Calculated properties

With DFT-PBE, we obtain for the (10-10) surface of L11 PtCu in R-3m (4.7 Å film) a density of states N(E) averaged over approximately EF ± 0.2 eV of 0.919 states/eV per atom.
Calculations on BeAlB in #216 with PBE+D3(BJ) yield a density of states N(E) averaged over approximately EF ± 0.2 eV of 0.032 states/eV per atom.
With DFT (r2SCAN), we obtain for VPtNi in #47 a density of states N(E) averaged over approximately EF ± 0.2 eV of 0.758 states/eV per atom.
Calculations on iridium ditelluride in #12 with DFT (r2SCAN) yield a density of states N(E) averaged over approximately EF ± 0.2 eV of 0.195 states/eV per atom.
With DFT-PBEsol, we obtain for bcc tungsten a density of states N(E) averaged over approximately EF ± 0.2 eV of 0.454 states/eV per atom and an average vF of 8.181 10⁵ m/s.
With PW91, we obtain for the MnP-type nickel monosilicide(001) surface in #62 (11.2 Å film) a density of states N(E) averaged over approximately EF ± 0.2 eV of 0.391 states/eV per atom.
Calculations on CoPdGe2 in P21 with DFT-PBEsol yield a density of states N(E) averaged over approximately EF ± 0.2 eV of 0.523 states/eV per atom.
With DFT-PBE, we obtain for the fcc silver(001) surface (14.2 Å film) a density of states N(E) averaged over approximately EF ± 0.2 eV of 0.241 states/eV per atom.
With DFT-PBE, we obtain for a 2D form of NbWTe4 in #8 (2 layers) a density of states N(E) averaged over approximately EF ± 0.2 eV of 0.534 states/eV per atom.
With rev-vdW-DF2, we obtain for the (001) surface of HfZrN2 in I41/amd (4.6 Å film) a density of states N(E) averaged over approximately EF ± 0.2 eV of 0.501 states/eV per atom.
With LDA (VWN), we obtain for a 2D form of ScSbSeTe2 in #160 (3 layers) (remark: doubtful) a density of states N(E) averaged over approximately EF ± 0.2 eV of 0.170 states/eV per atom.
Calculations on the AuAg(11-20) surface in #166 (5.8 Å film) with DFT-PBE (remark: doubtful) yield a density of states N(E) averaged over approximately EF ± 0.2 eV of 0.409 states/eV per atom.
With DFT-PBEsol, we obtain for a thin (0001)-oriented layer of FeRu3 (about 8 Å thick, with Pd for the outermost Fe) a density of states N(E) averaged over approximately EF ± 0.2 eV of 1.134 states/eV per atom and a spin polarisation in the vicinity of the Fermi level of 0.25 %.
Calculations on the (001) surface of ThGe2 in Cmcm (6.0 Å film) with DFT-PBEsol (remark: doubtful) yield a density of states N(E) averaged over approximately EF ± 0.2 eV of 0.721 states/eV per atom.
Calculations on dihafnium sulfide in #194 with DFT (LDA) yield a density of states N(E) averaged over approximately EF ± 0.2 eV of 0.425 states/eV per atom.
Calculations on the WGeSi(110) surface in #107 (11.5 Å film) with PW91 yield a density of states N(E) averaged over approximately EF ± 0.2 eV of 0.587 states/eV per atom.
Calculations on a thin (11-20)-oriented layer of hafnium diboride (about 8 Å thick, with Lu for the outermost Hf) with rev-vdW-DF2 yield a density of states N(E) averaged over approximately EF ± 0.2 eV of 0.338 states/eV per atom.
With DFT-PBEsol, we obtain for the LuNiZnIn(110) surface in #216 (4.6 Å film) (remark: doubtful) a density of states N(E) averaged over approximately EF ± 0.2 eV of 0.670 states/eV per atom.
Calculations on the (101) surface of PtSi4 in P4/nbm (5.4 Å film) with BLYP (remark: doubtful) yield a density of states N(E) averaged over approximately EF ± 0.2 eV of 0.346 states/eV per atom.
Calculations on Co3Pd2 in #12 with DFT-PBEsol yield a density of states N(E) averaged over approximately EF ± 0.2 eV of 0.945 states/eV per atom, a spin polarisation in the vicinity of the Fermi level of -72.27 % and a largest atomic spin magnetic moment of 1.809 μB.
With PBE+D3, we obtain for the ε-Ag3Sn(100) surface (4.9 Å film) a density of states N(E) averaged over approximately EF ± 0.2 eV of 0.544 states/eV per atom.
With DFT-PBEsol, we obtain for D03 Fe3Ga a density of states N(E) averaged over approximately EF ± 0.2 eV of 0.811 states/eV per atom, an average vF of 2.583 10⁵ m/s, a spin polarisation in the vicinity of the Fermi level of -41.53 % and a largest atomic spin magnetic moment of 2.365 μB. In the lab, it shows an ordered moment of 2.18 μB (for Fe, 298 K, site D).
Calculations on the (010) surface of MoFe in Cmme (8.3 Å film) with DFT-PBE yield a density of states N(E) averaged over approximately EF ± 0.2 eV of 0.847 states/eV per atom, a spin polarisation in the vicinity of the Fermi level of -12.55 % and a largest atomic spin magnetic moment of 2.647 μB.
Calculations on ordered W0.5Mo0.5Si2 in #65 with DFT-PBE (remark: doubtful) yield a density of states N(E) averaged over approximately EF ± 0.2 eV of 0.086 states/eV per atom.
Calculations on a sheet of TaWS4 in Cm (2 layers) with r²SCAN+rVV10 yield a density of states N(E) averaged over approximately EF ± 0.2 eV of 0.174 states/eV per atom.
Calculations on the (010) surface of Ni2GeSi in P21/m (3.4 Å film) with DFT-PBEsol yield a density of states N(E) averaged over approximately EF ± 0.2 eV of 0.613 states/eV per atom.
Calculations on the PdAu(11-20) surface in #166 (10.1 Å film) with DFT-PBE (remark: doubtful) yield a density of states N(E) averaged over approximately EF ± 0.2 eV of 0.815 states/eV per atom.
Calculations on the TiW7(010) surface in #65 (11.2 Å film) with DFT-PBEsol yield a density of states N(E) averaged over approximately EF ± 0.2 eV of 0.786 states/eV per atom.
With DFT (LDA), we obtain for the (001) surface of Mo in Im-3m (7.9 Å film) a density of states N(E) averaged over approximately EF ± 0.2 eV of 1.408 states/eV per atom.
With DFT (LDA), we obtain for the (0001) surface of LuAl3 in P63/mmc (9.2 Å film) a density of states N(E) averaged over approximately EF ± 0.2 eV of 0.689 states/eV per atom.
With DFT (r2SCAN), we obtain for a thin (101)-oriented layer of Th2Cu (about 9 Å thick, with Ag for the outermost Cu) a density of states N(E) averaged over approximately EF ± 0.2 eV of 1.225 states/eV per atom.
With SCAN, we obtain for the fcc lithium(001) surface (15.1 Å film) a density of states N(E) averaged over approximately EF ± 0.2 eV of 0.479 states/eV per atom.